DFT results

According to rev-vdW-DF2, the reaction Me-amd* + HCOOH* → HMe-amd* + HCOO* on Ru(0001) (HMe-amd: N,N'-dimethylacetamidine, Me-amd: N,N'-dimethylacetamidinate) has an O-H separation at the saddle point for the dissociating bond of 1.15 angstrom, a TS N···H distance (bond formation) of 1.40 angstrom, a ν_imag of the transition state (magnitude, slab frozen) of 684 cm-1, a q_Bader(ads) at the TS of -0.84 e and a ZPE correction to the forward barrier of -0.11 eV.
At the rev-vdW-DF2 level, the reaction MoO(OH)* → MoO2* + H* on Mo(111) shows an O-H separation at the saddle point for the dissociating bond of 1.26 angstrom, a ν_imag of the transition state (magnitude, slab frozen) of 1431 cm-1, a q_Bader(ads) at the TS of -1.17 e and a ZPE correction to the forward barrier of -0.17 eV.